- ordered AgIn<sub>0.5</sub>Ga<sub>0.5</sub>O<sub>2</sub> [P2/m, monoclinic]: r2SCAN+D4 incompressibility 144 GPa
- Al<sub>5</sub>GaP<sub>6</sub> [P31m, trigonal]: DFT (PBE) incompressibility 82 GPa
- CdZn<sub>2</sub>S<sub>3</sub> [P3m1, trigonal], on the lattice of CdZn2Se3: SevenNet-l3i5 (machine-learned potential) incompressibility 29 GPa
- LiSr3SbO6 [R-3c]: r2SCAN+D3(BJ) incompressibility 102 GPa
- InN [F-43m]: DFT (PBE) incompressibility 124 GPa; vs measured: InN (wurtzite, P63mc): bulk modulus 139 GPa (X-ray)
- Cu3SbS3 [R3c]: PET-OMat-S+D3(BJ) (machine-learned potential) incompressibility 49 GPa
- gamma′-TaCo<sub>3</sub>: PET-OMat-S (machine-learned potential) incompressibility 225 GPa
- ordered IrSi<sub>0.25</sub>Ge<sub>0.75</sub> [Pm, monoclinic]: PET-OMat-S (machine-learned potential) incompressibility 182 GPa
- ZrSiC<sub>2</sub> [R3m, rhombohedral]: PET-OMat-S (machine-learned potential) incompressibility 153 GPa
- Sr<sub>2</sub>HfGeO<sub>6</sub> [Fm-3m, cubic]: r2SCAN meta-GGA incompressibility 188 GPa
- AuPdSn<sub>2</sub> [P-31m, trigonal]: MACE-MPA-0 (machine-learned potential) incompressibility 82 GPa
- SnSi7 [P-43m], on the lattice of GeSi7: DFT (PBEsol) incompressibility 107 GPa
- NaAgTe [P4/nmm, tetragonal]: PET-OMAD-S (machine-learned potential) incompressibility 30 GPa
- TiMo<sub>3</sub>N<sub>4</sub> [P2/m, monoclinic]: PET-MAD-S 1.6 (machine-learned potential) incompressibility 267 GPa
- LuAuSn [F-43m, cubic]: r2SCAN meta-GGA incompressibility 95 GPa
- BC8 Ge: DFT (PBE) incompressibility 58 GPa; vs measured: Ge (diamond, Fd-3m): bulk modulus 75 GPa (300 K)